Simulation summary

According to r2SCAN+rVV10, XeF2 adsorbed on bare NiSi(010), in the setting Pnma, whose b is the shortest axis (coverage 0.89 per nm², reacted: split into Xe (on Ni) and 2 × F (on Si), 2 Xe-F bonds opened) (remark: the thin slab distorts; the surface is metastable, as it has a lower form) has a length of the shortest adsorbate-to-surface Xe-Ni bond of 2.91 Å and a length of the shortest adsorbate-to-surface F-Si bond of 1.61 Å.